| Compound | Space group | System | Theory | Typical nearest-neighbour Mo–Mo separation [Å] | Typical dNN(Mo→Ir) [Å] | Typical nearest-neighbour Ir–Ir separation [Å] |
|---|---|---|---|---|---|---|
| Ir | Fm3̄m, No. 225 | random substitution of iridium by molybdenum, c = 2.9/100 per lattice site | GGA-PBEsol | 4.50 | 2.68 | 2.70 |